DFT results

* TiW₂NbSi₄ [Pmm2], Ti_W⁰ (next to 4 Nb, 6 Si and 2 W), supercell of 32 atoms: optB88-vdW electronic density of states near the Fermi level (within about 0.4 eV) 0.467 states/eV per atom
* GaAlO₃ [R-3], Hg_Ga, 1 in every 8 substituted: PBE (remark: doubtful: it includes the strain energy of another functional's geometry) substitutional energy 6.33 eV